Ag₂B₂Te₂SSe (space group C2, no. 5) / DFT-HSE06 (remark: doubtful: the cell and its end members may not have kept one structure) / E$_{mix}$ (ref. Ag$_{2}$B$_{2}$S$_{3}$Se and Ag$_{2}$B$_{2}$Te$_{3}$Se, both C2): 4.651 meV/atom
CuGaHf$_{2}$ (space group Fm$\bar{3}$m, cubic) / DFT-r2SCAN (remark: doubtful) / average Fermi velocity: 3.147 10⁵ m/s